compound, space group, case, functional, remark, result
"Al–Y co-doped polar o-phase Hf₀.₅Zr₀.₅O₂ (Pca2_1) with Al on 3.12% and Y on 3.12% of cation sites, compensated by vacancies on 1.56% of O sites", -, "zero stress, single Hf₁₅Zr₁₅AlYO₆₃ SQS, homogeneous polarization switching via the tetragonal phase", r2SCAN+rVV10, not checked against measurements, "polarization reversal barrier 41.2 meV per formula unit; relative energy of the reversed state (initial state = 0, dopants not redistributed) 12.0 meV per formula unit; Psp (half the switching charge along c) 47.3 μC cm⁻²"
a-Si₃N₄ surface at coverages of 4.3 nm⁻² for NH₂ and 4.3 nm⁻² for NH, -, "etch step (*N)2SiF2 + HF(g) → (*N)SiF3 + *NH (HF breaking the Si-N back bond, with a neighbouring group of the surface as the proton's relay; once the site has reacted with 1 HF; the site also has a dative bond to *NH), at the Si that starts bonded to F at 1.64, F at 1.68, N at 1.86, N at 1.96 and N at 1.97 Å, whose 1.86 Å bond breaks, 1.16 nm² cell", rev-vdW-DF2//r2SCAN+rVV10, "r2SCAN+rVV10 missed its lab check on barriers; its edge-sharing tetrahedra may be unusually reactive; one patch of a glass that a learned potential made; one site of one small amorphous model; the surface is metastable, as it has a lower form", energy barrier from the adsorbed reactants to the transition state 1.27 eV; barrier height relative to the separated reactants 0.36 eV
InGaZnO4, P2/m, "Li on Zn's site next to Si on Ga's site, Ga and Zn ordered in rows, charge +1, spin 1/2, about C1 symmetry, nucleus: Li with 4 O at 1.92 to 2.11 Å, part of the defect, 2.02 Å from the atom with the most spin", HSE06, -, a_iso(⁷Li) -3.02 MHz; axial component b of the ⁷Li hyperfine tensor (A∥ = A_iso + 2b) 2.56 MHz; ⁷Li quadrupolar coupling constant CQ 0.14 MHz; spin density integrated over the atom's Voronoi cell -0.005 electrons; Np↑ − Np↓ in the atom's PAW sphere -0.001 electrons
antipolar Pbca phase of HfO₂ with Mg substituted on 3.12% of the cation sites and 1.56% of the O sites vacant for charge compensation, -, "coherent with the (111) plane of the polar phase at 0% biaxial strain, in its own most stable orientation, one SQS supercell (Hf₃₁MgO₆₃)", LDA, not checked against measurements, "shortest axis of the pseudocubic unit cell 4.960 Å; pseudocubic lattice parameter bpc, with apc ≤ bpc ≤ cpc 5.010 Å; max(apc, bpc, cpc) 5.179 Å"